Computed values

formula  symmetry  system  functional  remark  result
chalcopyrite CuAlS$_2$  -  -1% uniaxial strain along [001]  PET-OMat-S+D3(BJ) (machine-learned potential)  -  strain energy per atom 0.334 meV atom⁻¹; uniaxial stress (tension positive) -0.578 GPa
ordered In$_{0.5}$Al$_{0.5}$P$_{0.5}$Sb$_{0.5}$  R3m, No. 160  -  PBE  -  a-axis lattice constant 4.262 Å; unit-cell parameter c 21.33 Å; crystal density 4.372 g/cc; avg. NN distance r$_{NN}$ 2.583 Å
Hf3ZrO8  P-4m2  +1.6% biaxial strain in the (110) plane, other dimensions held  LDA  -  avg. NN distance r$_{NN}$ 2.058 Å; shortest Hf–X distance (X in the first shell) 2.055 Å; distance from Hf to its farthest first-shell neighbor 2.362 Å
SrEu$_3$O$_4$  Pm$\bar{3}$m, No. 221  -  PBE  -  E$_{form}$ -2.76 eV per atom
ordered W$_{0.25}$Mo$_{0.75}$S$_{1.5}$Se$_{0.5}$  Cm, No. 8  +4.5% biaxial strain in the (100) plane  GLLB-SC  -  conduction-band effective mass 0.57 m₀
Zn2Cd2Se3Te  P3m1  -  SevenNet-0 (machine-learned potential)  -  volume 28.2 Å³ per atom
W$_3$GeSi$_5$  Cm, No. 8  -  SevenNet-l3i5 (machine-learned potential)  without LO-TO splitting  highest-frequency Γ mode without LO–TO splitting 466 cm⁻¹
Mg$_2$Ni  P6$_2$22, No. 180  at 20 GPa  WC  -  calculated electronic band gap 0.00 eV
ordered Sn$_{0.2}$Si$_{0.8}$C  Imm2, No. 44  -1.5% biaxial strain in the (001) plane  PBE  -  volume 11.3 Å³ per atom
ordered Mg$_{0.125}$Zn$_{0.875}$Te  Pm, No. 6  +2.4% uniaxial strain along [100], other dimensions held  PBEsol  -  avg. NN distance r$_{NN}$ 2.653 Å; shortest Mg–X distance (X in the first shell) 2.747 Å; distance from Mg to its farthest first-shell neighbor 2.782 Å
FeCo$_2$  C2/m, No. 12  -1.5% biaxial strain in the (001) plane  SevenNet-0 (machine-learned potential)  -  volume 10.5 Å³ per atom
Li$_2$SbOF$_5$  P3$_1$, No. 144  +0.8% biaxial strain in the (0001) plane  MACE-MPA-0 (machine-learned potential)  -  strain energy per atom 0.357 meV atom⁻¹; average in-plane stress (σ$_{xx}$ + σ$_{yy}$)/2 (tensile > 0) 0.592 GPa